Calculated properties

Compound  Space group  System  Theory  Remark  γ$_{surf}$ [J m⁻²]
Sr2CoOsO6  I4/m  (100) surface, 8.2 Å film  PBEsol  doubtful  1.16
Ni$_6$BSn$_2$(111)  Fm-3m, no. 225  8.7 Å film  HSE06  doubtful: it includes the strain energy of another functional's geometry  1.41